First-principles data

We ran diffusion Monte Carlo on cohesion (with LDA's fixed nodes, against r²SCAN) on Al2CO (Pna21) and found that its DMC correction to the cohesive energy is -0.04 eV atom⁻¹.
We ran diffusion Monte Carlo on cohesion (with LDA's fixed nodes, against r²SCAN+rVV10) on ZrBr4 (P2/c, monoclinic) and found that its DMC correction to the cohesive energy is -0.02 eV atom⁻¹.
We ran diffusion Monte Carlo on cohesion (with LDA's fixed nodes, against r²SCAN+rVV10) on B6As (Pmna, orthorhombic) and found that its DMC correction to the cohesive energy is -0.26 eV atom⁻¹.
We ran diffusion Monte Carlo on cohesion (with LDA's fixed nodes, against r²SCAN) on BaSiN2 (Cmce, orthorhombic) and found that its DMC correction to the cohesive energy is 0.08 eV atom⁻¹.
We ran diffusion Monte Carlo on cohesion (with LDA's fixed nodes, against r²SCAN) on beta-Si3N4 and found that its DMC correction to the cohesive energy is 0.09 eV atom⁻¹.
When SbO(AsO4) (C2/c, monoclinic) is calculated with diffusion Monte Carlo on cohesion (with LDA's fixed nodes, against r²SCAN), the DMC correction to the cohesive energy is 0.08 eV atom⁻¹.
When CO2 (P4_2/mnm, tetragonal) is calculated with diffusion Monte Carlo on cohesion (with LDA's fixed nodes, against r²SCAN), the DMC correction to the cohesive energy is -0.05 eV atom⁻¹.
When NaBa2BrO6 (Fm-3m, cubic) is calculated with diffusion Monte Carlo on cohesion (with LDA's fixed nodes, against r²SCAN), the DMC correction to the cohesive energy is -0.26 eV atom⁻¹.
We ran diffusion Monte Carlo on cohesion (with LDA's fixed nodes, against r²SCAN+rVV10) on B24C3O2 (Cm, monoclinic) and found that its DMC correction to the cohesive energy is -0.25 eV atom⁻¹.
We ran diffusion Monte Carlo on cohesion (with LDA's fixed nodes, against r²SCAN) on Cs2Se (Fm-3m) and found that its DMC correction to the cohesive energy is 0.15 eV atom⁻¹.
When MgZrN2 (R-3m, rhombohedral) is calculated with diffusion Monte Carlo on cohesion (with LDA's fixed nodes, against r²SCAN+rVV10), the DMC correction to the cohesive energy is -0.07 eV atom⁻¹.
We ran diffusion Monte Carlo on cohesion (with LDA's fixed nodes, against r²SCAN+rVV10) on Mg3Be4P4S (R-3m, rhombohedral) and found that its DMC correction to the cohesive energy is -0.31 eV atom⁻¹.
We ran diffusion Monte Carlo on cohesion (with LDA's fixed nodes, against r²SCAN) on CaY2O4 (Fd-3m) and found that its DMC correction to the cohesive energy is 0.01 eV atom⁻¹.
When Ca3AsN (Pm-3m) is calculated with diffusion Monte Carlo on cohesion (with LDA's fixed nodes, against r²SCAN+rVV10), the DMC correction to the cohesive energy is -0.33 eV atom⁻¹.
We ran diffusion Monte Carlo on cohesion (with LDA's fixed nodes, against r²SCAN) on BaB3C2N (C2, monoclinic) and found that its DMC correction to the cohesive energy is -0.08 eV atom⁻¹.
When LiB2C5N (Imm2) is calculated with diffusion Monte Carlo on cohesion (with LDA's fixed nodes, against r²SCAN), the DMC correction to the cohesive energy is -0.02 eV atom⁻¹.
When Mg3B6C8 (C222_1, orthorhombic) is calculated with diffusion Monte Carlo on cohesion (with LDA's fixed nodes, against r²SCAN), the DMC correction to the cohesive energy is -0.08 eV atom⁻¹.
We ran diffusion Monte Carlo on cohesion (with LDA's fixed nodes, against r²SCAN) on Mg2Be2ON2 (R-3m, rhombohedral) and found that its DMC correction to the cohesive energy is -0.15 eV atom⁻¹.
When ZrSeS2 (P2_1/m, monoclinic) is calculated with diffusion Monte Carlo on cohesion (with LDA's fixed nodes, against r²SCAN+rVV10), the DMC correction to the cohesive energy is -0.07 eV atom⁻¹.
When ordered Sr0.5Ca0.5CO3 (R-3, rhombohedral) is calculated with diffusion Monte Carlo on cohesion (with LDA's fixed nodes, against r²SCAN), the DMC correction to the cohesive energy is -0.07 eV atom⁻¹.
When Ba2Sr(BO3)2 (C2/m, monoclinic) is calculated with diffusion Monte Carlo on cohesion (with LDA's fixed nodes, against r²SCAN), the DMC correction to the cohesive energy is -0.10 eV atom⁻¹.